DFT results

Within r2SCAN+rVV10, La/P co-substituted Pca2₁ HfO₂ (La on 3.12% of cation sites, P on 3.12% of cation sites) (stress-free, one quasi-random Hf30LaPO64 cell, single domain, axis 1 the long one and 3 along the polarization as counted from fluorite) is found to have a clamped-ion piezoelectric coefficient e33 of 0.56 C/m2, an internal-strain contribution to the piezoelectric constant e33 of -1.79 C/m2 and a clamped-ion elastic constant C33 of 443 GPa.